First-principles data

We ran ωB97M-V/C-PCM//B3LYP-D4 on the aqueous SiH(GeH3)F-GeH3 + OH⁻ reaction (Si–Ge cleavage, SiGe cluster model) (3 further explicit waters, etchant at 1 mol/L, associative path) (remark: this method missed its lab check; ωB97M-V's barriers for Ge and SiGe are far above those from measured etch rates) and found that its Δ‡G at 25 °C (greatest increase from the reactants or any preceding local minimum) is 29.3 kJ mol⁻¹ and its log10 of the Eyring rate constant per bond (s⁻¹) at 25 °C and 1 M etchant is 7.7.